{"formula": "SbNSe", "sg": "P2_1/c", "xc": "r2SCAN+rVV10", "in-plane effective electron mass m*_e,∥ [m_0]": 0.51, "electron density-of-states effective mass [m_0]": 1.6, "effective density of states at the conduction band edge at 300 K [cm^-3]": 4.9e+19, "gap to the next-higher conduction band [eV]": 0.13, "valence-band hole effective mass [m_0]": 0.54, "effective mass of holes within the layers [m_0]": 0.36}
{"formula": "RaNpO3", "sg": "Imma", "xc": "r2SCAN shifted to the HSE06 gap", "index of refraction along a at a wavelength of 589 nm": 2.06, "refractive index at 589 nm for light polarized along b": 2.06, "real part of the refractive index for E ∥ c at 589 nm": 2.07}
{"formula": "SrZrGeO5", "sg": "C2/c", "xc": "r2SCAN", "magnitude of the Zr quadrupole coupling constant [MHz]": 69.9, "highest NQR transition frequency for Zr [MHz]": 20.7, "principal EFG component V_zz at the Ge site [×10²¹ V/m²]": 2.13, "asymmetry parameter η of the Ge EFG tensor": 0.74, "magnitude of the Ge quadrupole coupling constant [MHz]": 10.1, "highest NQR transition frequency for Ge [MHz]": 1.60}
{"formula": "KTlAgF6", "sg": "C2", "xc": "r2SCAN", "mean atomic volume [Å^3/atom]": 18.3}
{"formula": "TiGeTe6", "sg": "C2/m", "xc": "r2SCAN+rVV10", "ratio of bulk modulus to shear modulus": 1.60, "longitudinal elastic wave velocity (v_l) [km/s]": 2.72, "speed of sound (transverse waves) [km/s]": 1.59, "Debye velocity [km/s]": 1.76, "Debye temperature (Θ_D) [K]": 169, "amorphous limit of the lattice thermal conductivity [W/m·K]": 0.34}
{"formula": "Zn5Al", "sg": "Cmmm", "xc": "r2SCAN", "mean Bader charge on zinc atoms [e]": -0.15, "mean Bader charge on aluminum atoms [e]": 0.74}
{"formula": "C14H8CdN4O4", "sg": "P2_1/c", "xc": "r2SCAN+rVV10", "elastic stiffness C44 [GPa]": 17.4, "elastic stiffness C55 [GPa]": 18.2, "elastic stiffness C66 [GPa]": 19.3, "elastic stiffness C15 [GPa]": -9.6, "elastic stiffness C25 [GPa]": -7.5, "elastic stiffness C35 [GPa]": -23.1}
{"formula": "NdP3O9·3H2O", "sg": "P-6", "xc": "r2SCAN", "basal-plane hole effective mass [m_0]": 14, "hole eff. mass (c direction) [m_0]": 14}
{"formula": "RhZn2In", "sg": "I-4m2", "xc": "r2SCAN", "interband imaginary permittivity ε″ at 3 eV": 19, "interband imaginary permittivity ε″ at 5 eV": 13}
{"formula": "CoPdSb", "sg": "P4/nmm", "xc": "r2SCAN", "ε′(633 nm)": -4.0, "dielectric loss factor ε″ at 633 nm wavelength": 22}
{"formula": "rubidium zinc bromide", "sg": "P2_1/c", "xc": "r2SCAN+rVV10", "B_0 [GPa]": 16}
{"formula": "Cs2AgCl2F2", "sg": "Cmce", "xc": "r2SCAN+rVV10", "principal EFG component V_zz at the Cs site [×10²¹ V/m²]": 4.93, "asymmetry parameter η of the Cs EFG tensor": 0.00, "magnitude of the Cs quadrupole coupling constant [MHz]": 0.409, "highest NQR transition frequency for Cs [MHz]": 0.088, "principal EFG component V_zz at the Ag site [×10²¹ V/m²]": -4.88, "asymmetry parameter η of the Ag EFG tensor": 0.32}
{"formula": "ScZrCu4Ga2", "sg": "P-6m2", "xc": "r2SCAN", "ΔE_f [eV per atom]": -0.39}
{"formula": "GeSiO4", "sg": "P3_121", "xc": "r2SCAN", "elastic stiffness C11 [GPa]": 73.8, "elastic stiffness C12 [GPa]": 20.8, "elastic stiffness C13 [GPa]": 22.6, "elastic stiffness C33 [GPa]": 113, "elastic stiffness C44 [GPa]": 47.0, "elastic stiffness C14 [GPa]": 6.7}
{"formula": "V5Cr4Ni", "sg": "P4/mmm", "xc": "r2SCAN", "⟨ε_2^inter⟩ (800–2500 nm)": 33}
{"formula": "Ba3Pd2As3", "sg": "Cmcm", "xc": "r2SCAN+rVV10", "interband imaginary permittivity ε″ at 0.5 eV": 12, "interband imaginary permittivity ε″ at 0.75 eV": 4.8, "interband imaginary permittivity ε″ at 1 eV": 5.7, "interband imaginary permittivity ε″ at 1.25 eV": 6.3, "interband imaginary permittivity ε″ at 1.5 eV": 11, "interband imaginary permittivity ε″ at 2 eV": 10}